DFT results

[PBE] Ca2Mn2Ga (C2/c): largest spin moment on one atom = 3.540 μB
[PBEsol] wurtzite aluminum antimonide: bulk modulus = 54 GPa [expt.: AlSb (F-43m): bulk modulus = 56 GPa]
[PET-OMat-S (machine-learned potential)] CdNiO₂ (R3̄m), +2.4% biaxial strain in the (0001) plane: energy relative to the unstrained cell = 10.68 meV/atom, mean in-plane stress, positive in tension = 5.902 GPa
[optB88-vdW] Si₂SbAsTe₅ (P3m1): volume = 29.6 Å³/atom
[rSCAN] AuIn (R3̄m) (remark: doubtful: it includes the strain energy of another functional's geometry): formation energy = -0.18 eV/atom [expt.: AuIn (phase not stated): formation enthalpy = -10.8 kcal/mol (298.15 K)]
[MACE-MPA-0 (machine-learned potential)] fcc aluminum: shear modulus (Hill average) = 27.56 GPa, Young's modulus (Hill average) = 74.33 GPa, elastic constant C11 = 115.0 GPa, elastic constant C12 = 65.05 GPa, elastic constant C44 = 29.42 GPa [expt.: shear modulus = 26 GPa (bulk), Young's modulus = 70 GPa (fcc), C11 = 108 GPa (fcc, single crystal, 298 K), C12 = 61.9 GPa (0 K, adiabatic), C44 = 28.5 GPa (single crystal, 293 K, ultrasonic)]
[PBE+D3(BJ)] Al₄TeSe₂S (P3m1), on the lattice of Ga4TeSe2S: elastic constant C33 = 45.42 GPa, elastic constant C44 = 13.03 GPa, Poisson's ratio (Hill average) = 0.247
[MACE-MPA-0 (machine-learned potential)] Hf₅CP₄ (R3̄m): formation energy = -1.17 eV/atom
[GLLB-SC] MgZnO2 (R-3m), +2% biaxial strain in the (0001) plane: electron effective mass = 0.32 m_e
[PBEsol] NaLaTa₂O₇ (P4/mmm): electron effective mass = 0.50 m_e
[vdW-DF-cx] MgGeN2 (R3m), +1.5% biaxial strain in the (0001) plane: volume = 12.7 Å³/atom
[LDA] MnNi₃Al₂ (P4/mmm), -0.75% uniaxial strain along [100]: magnetic moment = 0.69 μB/atom